{"formula": "single Ti atom on S-deficient freestanding monolayer 1H-MoS₂, two neighbouring S atoms removed from the top surface", "xc": "RPBE on r²SCAN+rVV10 geometries", "remark": "not checked against measurements", "barrier to pass through the sheet from its deepest site [eV]": 3.30}
{"formula": "single Ru adatom on a free-standing pristine InSe monolayer", "xc": "rev-vdW-DF2 on r²SCAN+rVV10 geometries", "remark": "not checked against measurements; may not be converged", "barrier to pass through the sheet from its deepest site [eV]": 3.04}
{"formula": "single Rh atom on unsupported 1H-phase TaS₂ monolayer with one substitutional O at an upper-face S site", "xc": "r²SCAN+rVV10 on rev-vdW-DF2 geometries", "remark": "not checked against measurements; noisy, as this method makes the sheet falsely magnetic", "barrier to pass through the sheet from its deepest site [eV]": 3.46}
{"formula": "one Pt atom on free-standing graphene bearing a double vacancy with 4 rim substitutions alternating between N and O", "xc": "RPBE on r²SCAN+rVV10 geometries", "remark": "not checked against measurements; leaving the opening costs more", "barrier to pass through the sheet from its deepest site [eV]": 0.56}
{"formula": "isolated N atom on a suspended pristine bilayer of hexagonal SiO₂", "xc": "HSE06-D3(BJ) on r²SCAN+rVV10 geometries", "remark": "r2SCAN+rVV10 missed the one such barrier measured; the atom probably desorbs more easily than it passes; a lower state that displaces an atom of the sheet isn't counted; partly strain, at r2SCAN+rVV10's lattice constant", "barrier to pass through the sheet from its deepest site [eV]": 0.43}
{"formula": "one Hf atom on free-standing pristine monolayer GaSe", "xc": "HSE06+rVV10 on r²SCAN+rVV10 geometries", "remark": "not checked against measurements; the highest hop lies on one face, not in the crossing; assumes that the spin changes freely; a lower state that displaces an atom of the sheet isn't counted", "barrier to pass through the sheet from its deepest site [eV]": 2.65}
{"formula": "h-BN monolayer, free-standing, with a 21.8° tilt grain boundary of 5- and 7-membered rings with like-atom N-N bonds, and one Ta atom", "xc": "RPBE on r²SCAN+rVV10 geometries", "remark": "not checked against measurements", "barrier to pass through the sheet from its deepest site [eV]": 5.37}
{"formula": "one Rh atom on free-standing monolayer 1H-NbS2 with one S vacancy in the upper face", "xc": "RPBE on rev-vdW-DF2 geometries", "remark": "not checked against measurements", "barrier to pass through the sheet from its deepest site [eV]": 1.54}
{"formula": "one Ti atom on free-standing monolayer InSe with one Se vacancy in the upper face", "xc": "RPBE on r²SCAN+rVV10 geometries", "remark": "not checked against measurements; leaving the opening costs more; a lower state that displaces an atom of the sheet isn't counted", "barrier to pass through the sheet from its deepest site [eV]": 1.72}
{"formula": "Hf (single atom) / free-standing pristine 1L 1H-WSe₂", "xc": "rev-vdW-DF2 on r²SCAN+rVV10 geometries", "remark": "not checked against measurements; the highest hop lies on one face, not in the crossing; assumes that the spin changes freely; a lower state that displaces an atom of the sheet isn't counted", "barrier to pass through the sheet from its deepest site [eV]": 1.11}
{"formula": "single Ta adatom on a free-standing pristine GaSe monolayer", "xc": "HSE06+rVV10 on r²SCAN+rVV10 geometries", "remark": "not checked against measurements; the highest hop lies on one face, not in the crossing; a lower state that displaces an atom of the sheet isn't counted", "barrier to pass through the sheet from its deepest site [eV]": 3.31}
{"formula": "single Hf adatom on a free-standing pristine GaS monolayer", "xc": "r²SCAN+rVV10", "remark": "not checked against measurements; the highest hop lies on one face, not in the crossing; a lower state that displaces an atom of the sheet isn't counted", "barrier to pass through the sheet from its deepest site [eV]": 1.69}
{"formula": "Ta (single atom) / free-standing pristine 1L 1T-SnS₂", "xc": "RPBE on r²SCAN+rVV10 geometries", "remark": "not checked against measurements; may not be converged; a lower state that displaces an atom of the sheet isn't counted", "barrier to pass through the sheet from its deepest site [eV]": 3.73}
{"formula": "W (single atom) / free-standing pristine 1L 1H-WS₂", "xc": "r²SCAN+rVV10", "remark": "not checked against measurements; assumes that the spin changes freely; a lower state that displaces an atom of the sheet isn't counted", "barrier to pass through the sheet from its deepest site [eV]": 2.50}
{"formula": "Ni single atom on defective free-standing 1H-MoTe₂ monolayer with one missing Mo atom", "xc": "rev-vdW-DF2 on r²SCAN+rVV10 geometries", "remark": "not checked against measurements; assumes that the spin changes freely", "barrier to pass through the sheet from its deepest site [eV]": 0.16}
{"formula": "one Ir atom on free-standing pristine monolayer 1H-WSe2, at 6% biaxial tension", "xc": "RPBE on r²SCAN+rVV10 geometries", "remark": "not checked against measurements", "barrier to pass through the sheet from its deepest site [eV]": 1.47}